Formula; Symmetry; Case; Theory; Density of states within about 0.4 eV of the Fermi level [states/eV per atom]
Si2GeSn; P3m1, trigonal; neutral Si monovacancy (V_Si) (next to 1 Si and 3 Sn), 36-atom cell; DFT-PBEsol; 0.175